Calculated properties

When FrYCuS3 (Cmcm) is calculated with r²SCAN+rVV10, the size of the spin moment per copper atom with spin-orbit interaction included is 0.38 μ_B and the size of the spin moment per sulfur atom with spin-orbit interaction included is 0.12 μ_B.